Within LDA, a one-layer AgLaP2S6 sheet adopting the CuInP2S6 structure (whole-cell coherent switching, frozen lattice) (remark: not checked against measurements) is found to have a uniform polarization reversal barrier of 249.04 meV per 10-atom cell.